Calculated properties

Ag9BS6 (P1), conduction-band electrons
functional: r2SCAN+SOC
remark: The undoped crystal's own electrons and holes change the coefficient by 10 μV/K or more up to 10¹⁸ per cm³ at 900 K, and the second set's often at heavier doping and lower temperature too. Those values hang on the gap, and on giving electrons and holes the same relaxation time. r2SCAN usually makes a gap too narrow. HSE06 gives these bands a gap of 1.17 eV
(S²σ/τ)_max at T = 300 K: 1.6 ×10¹⁰ W/(m K² s)
(S²σ/τ)_max at T = 600 K: 4.4 ×10¹⁰ W/(m K² s)
(S²σ/τ)_max at T = 900 K: 7.9 ×10¹⁰ W/(m K² s)

Y8C3OSe4 (R-3m)
functional: r2SCAN
median phonon energy weighted by contribution to the resistivity at 77 K: 17 meV

post-perovskite CaO3Rh
functional: r2SCAN
F_vib(50 K): 66 meV/atom
F_vib(100 K): 65 meV/atom
F_vib(200 K): 58 meV/atom
F_vib(298 K): 44 meV/atom
F_vib(600 K): -36 meV/atom
F_vib(1000 K): -199 meV/atom

As4Hf2Pd4Ti (Pm)
functional: r2SCAN+SOC
remark: The undoped crystal's own electrons and holes change the coefficient by 10 μV/K or more up to 10²⁰ per cm³ at 300 K, up to 10²¹ at 600 K and up to 10²¹ at 900 K, and the second set's often at heavier doping and lower temperature too. Those values hang on the overlap, and on giving electrons and holes the same relaxation time. r2SCAN can close a real gap. HSE06 gives these bands no gap
S (undoped, third-best conducting axis, 300 K): -6 μV K⁻¹
S (undoped, third-best conducting axis, 600 K): -3 μV K⁻¹
S (undoped, third-best conducting axis, 900 K): -11 μV K⁻¹